DFT results

crystal; symmetry; system; theory; remark; result
Si; -; S_{Si}-C_{i}, net charge +1, electron spin 1/2, roughly Cs local symmetry; hybrid DFT (HSE06); -; "integrated spin density summed over all C sites 0.57 electrons; integrated spin density summed over all S sites 0.01 electrons; integrated spin density summed over all Si sites 0.41 electrons"
trimethyl(pyrrolidino)silane adsorbed on amorphous SiO2 with 4.1 F per nm²; -; not dissociated, surface concentration 0.69E14 cm-2; ωB97M-V//r2SCAN+rVV10; "not checked against measurements; one small patch, and a learned potential made the glass; the surface is metastable, as it has a lower form"; adsorption energy, defined as E(adsorbate/surface) − E(surface) − E(free adsorbate) -0.76 eV
α-Al2O3; -; Al_{i} center, charge +2, spin 1/2, about C3 symmetry, nucleus: Al with 6 O at 1.91 to 1.99 Å and 1 Al at 2.25 Å, part of the defect, 2.25 Å from the atom with the most spin; hybrid DFT (HSE06); "this charge is never the stable one; the isotropic part lacks core polarization"; "aluminum-27 A-tensor principal value closest to zero 559 MHz; intermediate-magnitude principal component of A(²⁷Al) 559 MHz; largest-magnitude principal value of the ²⁷Al hyperfine tensor 644 MHz"
c-BN; -; Ga_{B} center, charge-neutral; HSE06 (partly with r2SCAN force constants) + T-matrix; not checked against measurements; frequency of resonant phonon scattering 7.3 THz
gas-phase oxygen transfer Ir(acac)(CO) + N2O → IrO(acac)(CO) + N2; -; acac: acetylacetonate; ωB97X-D3(BJ); -; "Δ‡S at 298 K and 1 bar (singlet PES, referenced to separated reactants) -159.0 J/(mol K); ZPVE term in the enthalpy barrier for the singlet channel with respect to infinitely separated reactants -2.4 kJ/mol"
clean Co(0001); -; reaction MoO2Br2 → MoO2Br* + Br*, 0.84 nm² periodic slab model; r2SCAN+rVV10; not checked against measurements; energy of the adsorbed products relative to the separated reactants, with surface annealing -3.38 eV
monoclinic ZrO2; P21/c; interstitial Ru; r2SCAN with HSE06 band edges; "a lower state may be missing; less sure for a partly filled d or f shell; an unsure finite-size correction; the host's gap may be too narrow"; "E(3+/4+) - E_VBM 1.28 eV; E_CBM - E(3+/4+) 3.93 eV; E(2+/3+) - E_VBM 1.97 eV; E_CBM - E(2+/3+) 3.24 eV"
amorphous In-Ga-Zn oxide (In:Ga:Zn = 4:2:3); -; "Ga atom (bonded to 4 O; 3.02 Å from the defect) at an O vacancy holding one H (charge +1; as H on metal; the missing O was bonded to 3 In; nearest metals In at 2.0 Å, In at 2.2 Å, In at 2.2 Å, Ga at 3.0 Å and Zn at 3.1 Å)"; DFT (r2SCAN); "such values missed their lab check; a learned potential made the glass"; "⁷¹Ga quadrupole coupling C_Q (eQV_zz/h) 12.9 MHz; EFG asymmetry parameter η 0.22"
CdTe; F-43m; antiphase boundary on (110), after sliding sideways from the ideal structure, under 2% tensile biaxial strain in the plane; LDA on r2SCAN geometries; not checked against measurements; fault energy per unit area 880 mJ/m²
t-phase HfO2 (space group P42/nmc) with 12.5 cation% La and 12.5 cation% Ta; -; no applied stress, one SQS realization with cell contents Hf24La4Ta4O64; hybrid DFT (HSE06); "not checked against measurements; the tetragonal cell is distorted, and is tetragonal only on average"; theoretical band gap (counting any defect levels) 5.39 eV
clean Cu(111); -; C atom (bonded to 2 H, N and C) of intact adsorbed BuNH2, areal coverage of 1.14 per square nanometer; PBEsol ΔSCF on r2SCAN+rVV10 geometries; "not checked against measurements; the hole is probably overscreened in this small cell"; core-level C 1s binding-energy shift (relative to C bonded to 2 H, N and C in gaseous BuNH2, after adding the adsorbate-free surface's work function) -0.49 eV
low-density amorphous InGaZnO4 (5.53 g/cm³) with one O atom replaced by N; -; -; HSE06 (relaxed in HSE06); "a learned potential made the glass; not checked against measurements, and a related check on crystals missed; the sites that gave a value needn't be typical"; "width (standard deviation) of the distribution over sites of V_O filling energies (from half a molecule of N2, charge going from 0 to -1, E_F = E_CBM) 0.62 eV; width (standard deviation) of the distribution over sites of V_O filling energies (from half a molecule of N2, charge going from +2 to -1, E_F = E_CBM) 0.82 eV"